Compound; Space group; System; Method; Remark; Work function φ [eV]; experiment
MgAl4(010); P-1, No. 2; 4.7 Å film; DFT (LDA); -; 4.13; -
PdSeS(001); P21/c, No. 14; 8.4 Å film; DFT-PBE; -; 4.78; -
Hf2ZrTa3N6; P-62m; (10-10) surface, 9.2 Å film; DFT-PBE; -; 4.07; -
PdNiSi2(010); Pmc21, No. 26; 5.9 Å film; DFT-r2SCAN; -; 4.25; -
GeBiSbTe4; R3m; sheet, 2 layers; rev-vdW-DF2; doubtful; 5.37; -
ScTaMnCo; P4mm; (110) surface, 10.8 Å film; DFT-r2SCAN; doubtful; 4.24; -
TaC; -; (001) film, about 11 Å thick; optB88-vdW; -; 3.89; -
NiAl5; Cmmm; (100) surface, 5.9 Å film; revPBE; -; 4.22; -
CsCl-type SiCo(110); Pm-3m, No. 221; 9.8 Å film; DFT-PBEsol; -; 4.92; SiCo (P213): work function = 4.87 eV (polycrystal)
alpha-AuTi3(111); Pm-3m, No. 221; 13.9 Å film; DFT-PBEsol; -; 4.36; -
ordered Ga0.5Al0.5Sb(11-20); R3m, No. 160; 6.5 Å film; DFT (LDA); -; 5.00; -
BaIn4; I4/mmm; (100) surface, 4.9 Å film; DFT-PBEsol; -; 3.77; -
YSi2; P6/mmm; (11-20) surface, 4.1 Å film; WC; -; 4.15; YSi2 (phase not stated): work function = 3.26 eV
TiNbRu2(110); P4/mmm, No. 123; 6.5 Å film; AM05; -; 4.21; -
B27 TiSi(001); -; 9.8 Å film; DFT (LDA); -; 4.32; -
ordered Ga0.5Al0.5(100); C2/m, No. 12; 9.5 Å film; DFT (LDA); -; 4.27; -
ordered Ta0.5Nb0.5C(11-20); P-6m2, No. 187; 9.2 Å film; DFT-r2SCAN; -; 4.03; -
orthorhombic MoGe2(001); -; 12.8 Å film; DFT-PBEsol; -; 4.02; -
ThCu2Si2; I4/mmm; (100) surface, 4.1 Å film; DFT (LDA); -; 4.24; -
MoSn2(0001); P6222, No. 180; 9.9 Å film; optB88-vdW; -; 4.40; -
In2Bi(11-20); P-6m2, No. 187; 10.9 Å film; DFT (LDA); -; 4.28; -
Mn2Fe3; Fmmm; (010) surface, 5.9 Å film; DFT-PBEsol; doubtful; 4.98; -
CoNiSi4(100); C2/m, No. 12; 18.5 Å film; DFT-PBE; -; 4.90; -
TaNb2C3(010); Immm, No. 71; 6.7 Å film; WC; -; 3.42; -
WMo6(110); C2/m, No. 12; 8.7 Å film; WC; -; 4.41; -
PdSn4(110); Ccce, No. 68; 8.6 Å film; DFT (LDA); -; 4.34; -
IrCo2Ga3(110); P4/mmm, No. 123; 4.1 Å film; DFT-PBEsol; -; 4.86; -
Cu2Sb-type MnAlGe(100); -; 9.7 Å film; DFT-PBE; -; 4.59; -
orthorhombic NiGe(010); -; 8.7 Å film; DFT-PBE; -; 4.63; -
SnSb; -; (100) film, about 15 Å thick, with Pb for the outermost Sn; DFT-PBE; -; 3.99; -
ordered Hf0.5Ti0.5SeTe; P2/m, No. 10; sheet, 2 layers; DFT (LDA); -; 5.25; -
CoFe(100); Cmmm, No. 65; 7.0 Å film; DFT-r2SCAN; -; 3.83; -